crystal & system & functional & remark & N-N bond length in the molecule [Å] & largest displacement of an atom of the sheet [Å] & net spin moment [μB] \\
\hline
one N$_{2}$ molecule on free-standing 1L 1H-WS$_{2}$ with a closest-spaced pair of S vacancies, one in the upper and one in the lower face & in the physisorbed state & r2SCAN+rVV10 & the molecule can also react with the sheet & 1.099 & 0.00 & 0.00 \\